* h-boron nitride, Be substitutional on B adjacent to a Be substitutional on B (BeB–BeB), at the measured lattice, charge -1, spin 1/2, about C2 symmetry, nucleus: B with 3 N at 1.41 to 1.47 Å, 2.86 Å from the atom with the most spin, mean of 2 alike: r²SCAN on HSE06 geometries boron-11 quadrupole coupling constant (QCC) 3.77 MHz, Voronoi spin population of the atom 0.003 electrons